Calculated properties

With PBEsol ΔSCF on r2SCAN+rVV10 geometries, we obtain for a C atom (in CH3; bonded to 3 H, and to Si of the surface) of reacted AlMe2Cl (split into CH3AlClF (with F from the slab, on F) and CH3 (on Si)) on fluorine-passivated Si(100)-2×1 surface with a single F on every dimer atom (adsorption density 0.85 nm⁻²) (remark: not checked against measurements; other products may be lower) a C 1s photoelectron binding-energy shift ΔE_b, taking C bonded to 3 H and Al in gaseous AlCl(CH3)2 as zero of -0.05 eV.
Calculations on the reaction SiHCl3(g) → SiHCl2* + Cl* (dissociative adsorption) at the two atoms of one dimer (bare Si and bare Si) on Si(001)-(2×1) with H on the surrounding sites and one As atom in the nearest non-bonded equivalent top-layer site (no As–H bond, A = 2.36 nm²) with r2SCAN+rVV10 yield a zero-point energy correction to the activation energy from the adsorbed state of -0.01 eV, a change in the transition-state energy on including ZPE, versus separated reactants of 0.00 eV, a zero-point energy correction to the adsorption energy before reaction of 0.01 eV and a ΔZPE of reaction (separated reactants → product) of 0.02 eV.
With r2SCAN, we obtain for a Ga atom (bonded to 5 O at 1.86 to 2.03 Å) in a-In–Ga–Zn–O with cation ratio In:Ga:Zn = 3:1:1 (defect-free, melt-quenched sample 1) (remark: such values missed their lab check; a learned potential made the glass) a ⁷¹Ga quadrupolar coupling constant C_Q of -13.8 MHz and a η_Q of 0.49.
Calculations on a free-standing (101) film of 8 cation layers cut from monoclinic (P21/c) Hf0.5Zr0.5O2 (Hf and Zr in alternate planes, bare) with HSE06 on r2SCAN+rVV10 geometries (remark: not checked against measurements; the k-mesh can miss a band edge) yield an ionization energy averaged over both surfaces of 7.01 eV, an electron affinity averaged over both surfaces of 1.48 eV and a calculated band gap (counting any surface states) of 5.52 eV.
Calculations on SiH4/a-InGaZnO4, clean amorphous surface (coverage 0.86 per nm², reacted: split into SiH3 (on O) and H (on Ga), 1 Si-H bond opened) with ωB97M-V//r2SCAN+rVV10 (remark: not checked against measurements; one small patch, and a learned potential made the glass; other products may be lower) yield an E_ads for reactive adsorption from the gas phase (negative if exothermic) of -2.15 eV.
With TASK on r2SCAN geometries, we obtain for 3C-SiC (F-43m) containing 1.5×10²¹ cm⁻³ of substitutional Sb_Si (3.12% of the Si sublattice) (regularly spaced neutral dopants, constrained to the pristine r2SCAN cell, no SO coupling) (remark: the same calculation in HSE06 missed its lab check) a Fermi level with the valence band maximum set to zero of 2.620 eV, an electron effective mass from the plasma frequency of 0.349 mₑ and an ω_p (unscreened) of 2.44 eV.
With LAK ΔSCF on r2SCAN geometries, we obtain for a metal with a share of the trapped electrons at an O vacancy (charge 0) in Ga2O3 in the amorphous state (remark: not checked against measurements; a learned potential made the glass; some sites include a lasting rearrangement of the glass) an avg. ΔBE(Ga 2p) (33 Ga sites, vs. mean Ga BE of the defect-free film) of -0.30 eV, a minimum Ga 2p core-level binding-energy shift over 33 Ga sites (relative to the Ga mean in the defect-free film) of -0.96 eV, a Ga 2p chemical shift with respect to the average Ga 2p binding energy in the defect-free film, highest of 33 sites where that atom is gallium of 0.29 eV, a 1-sigma scatter of the Ga 2p core-electron binding energy shift (ΔCEBE) across 33 sites where the atom concerned is gallium of 0.32 eV, an avg. ΔBE(Ga 2p) (22 sites bonded to 3 O, vs. mean Ga BE of the defect-free film) of -0.25 eV and an avg. ΔBE(Ga 2p) (10 sites bonded to 4 O, vs. mean Ga BE of the defect-free film) of -0.39 eV.
With PBEsol on r2SCAN geometries, we obtain for an extra Cd atom in hydrogenated amorphous silicon carbonitride (SiCN:H) with 39% H (Fermi level at mid-gap) (remark: not checked against measurements; the glass is a bond-switching model; no lower charge was tried) a stable charge state q of 0.00 e.
With r2SCAN, we obtain for Pb on Hf's site in monoclinic HfO2 (P21/c) (charge 0) (remark: such values missed their lab check) an initial-state O 1s core-level binding energy shift relative to the pristine crystal for an atom 3.6 Å from the defect center of -0.02 eV.
With ωB97X-D3(BJ), we obtain for gaseous TiFCl3⁺ (doublet, cation of: trichlorofluorotitanium) a minimum Hirshfeld spin population on any Cl atom of 0.01 and a highest Hirshfeld-partitioned spin population at a single Cl center of 0.51.
With RPBE//PBE0-D3(BJ), we obtain for the gas-phase reaction Al(N(CH3)2)2(hfac) → Al(CH3NCH2)(hfac) + HN(CH3)2 (hfac: hexafluoroacetylacetonate) (remark: the same calculation in ωB97M-V missed its lab check on main-group barriers; the saddle lies below the separated products) an activation enthalpy of an individual reaction step at 298 K of 201.4 kJ mol⁻¹.
Calculations on gaseous LaOCl (name: chlorooxolanthanum) with r2SCAN-D4//ωB97X-D3(BJ) (remark: not checked against measurements) yield a first vertical ionization energy of 8.86 eV, an adiabatic ionization potential of 8.83 eV, a vertical EA of 0.96 eV, an adiabatic electron affinity (EA_a) of 0.97 eV and an anion vertical detachment energy of 1.07 eV.
Calculations on gaseous GeH2F2 (name: difluorogermane) with binary-encounter-Bethe (BEB) theory on Hartree-Fock orbitals with an ωB97M-V threshold yield a σ_max (total electron-impact ionization) of 5.19 Å².
With ωB97M-V//ωB97X-D3(BJ), we obtain for the gas-phase dissociation CF3C≡CF⁻ → C3F3⁻ + F (parent molecule: tetrafluoropropyne) (remark: not checked against measurements) a reaction energy for dissociation at 0 K of 3.62 eV.
With ωB97M-V//ωB97X-D3(BJ), we obtain for gaseous BCl2(OiPr) (name: dichloro(isopropoxy)borane) a ΔE for cation relaxation from the neutral equilibrium structure of -0.67 eV.
Calculations on bis(ethylcyclopentadienyl)ruthenium adsorbed on a full inhibitor layer of bis(dimethylamino)dimethylsilane (bound by SiMe2(NMe2)2 + H* → SiC4H12N* + C2H7N; 0.7 per nm²) on model SiOCH: methylated a-SiO2, 2.8 Si-CH3 nm⁻², 1.4 OH nm⁻² (1.45 nm² surface unit cell, gas-phase pressure of 10 Pa) with transition-state theory on optB88-vdW//r2SCAN+rVV10 (remark: not checked against measurements; one patch of a glass that a learned potential made; the slab may have a lower form; with estimated vibrations) yield a log10 θ_eq of the intact molecule at 250 °C, neglecting reactions of -5.3.